Simulation summary

At the HSE12s level, vanadium incorporated on the Mn sublattice in C38-type MnAlGe (substituted fraction x = 1/8) shows an average DOS within approximately ±0.4 eV of the Fermi level of 0.273 states/eV per atom, a spin polarization near the Fermi level of -21.47 %, a total spin moment m_s of the cell of 25.17 μB and a maximum local spin moment of 3.918 μB.
At the DFT-LDA level, Fe5Al8 (I-43m) shows an average DOS within approximately ±0.4 eV of the Fermi level of 0.614 states/eV per atom, a spin polarization near the Fermi level of -49.52 % and a maximum local spin moment of 1.672 μB.
According to r²SCAN, Ru2GeSn (P4/mmm) has an average DOS within approximately ±0.4 eV of the Fermi level of 0.280 states/eV per atom.
According to TM, Zn substituting for Pt (site 2 of 3) in CoPt5Ni4 (P4/mmm) (20% Zn) has an average DOS within approximately ±0.4 eV of the Fermi level of 1.120 states/eV per atom, a spin polarization near the Fermi level of -36.04 %, a total spin moment m_s of the cell of 4.984 μB and a maximum local spin moment of 1.942 μB.
According to GGA-PBEsol, Cr substituting for Nb in TaNbW2 (P4/mmm) (1 in 8) has an average DOS within approximately ±0.4 eV of the Fermi level of 0.676 states/eV per atom.
According to MS1, V7Rh (I4/mmm) has an average DOS within approximately ±0.4 eV of the Fermi level of 0.989 states/eV per atom.
At the GGA-PBEsol level, the neutral V_Ta defect in Hf2Ta2NbC5 (I4/mmm) (50-atom simulation cell) shows an average DOS within approximately ±0.4 eV of the Fermi level of 0.246 states/eV per atom.
At the DFT-LDA level, Zr substituting for Sc in Sc2Co3Ga (R-3m) (1 in 8) shows an average DOS within approximately ±0.4 eV of the Fermi level of 1.191 states/eV per atom.
At the r2SCAN+D3(BJ) level, the neutral H_i defect in Y4InSe3 (I4/mmm) (32-atom simulation cell) shows an average DOS within approximately ±0.4 eV of the Fermi level of 0.283 states/eV per atom.
According to v2-sregTM, Au substituting for Fe in FeV2O4 (Fd-3m) (1 in 4) has an average DOS within approximately ±0.4 eV of the Fermi level of 0.570 states/eV per atom, a spin polarization near the Fermi level of 97.93 %, a total spin moment m_s of the cell of 3 μB and a maximum local spin moment of 3.552 μB.
At the AM05 level, NaLiPo2Se2S2 (F222) shows an average DOS within approximately ±0.4 eV of the Fermi level of 0.225 states/eV per atom.
At the HSE level, Ta9Pd26Si (I4/mmm) shows an average DOS within approximately ±0.4 eV of the Fermi level of 0.279 states/eV per atom.